Calculated properties

## CsRb2BiF6 in #146
CAM-B3LYP results
remark: without LO-TO splitting
highest zone-center phonon: 435 cm-1